First-principles data

Crystal	Space group	Functional	Result
ordered BCl0.5Br2.5	No. 6	DSH	computed minimum direct energy gap 7.575 eV
CdHgZn2Te4	Pm	HSE06	computed minimum direct energy gap 1.228 eV; orientationally averaged effective hole mass (harmonic average) 0.221 m0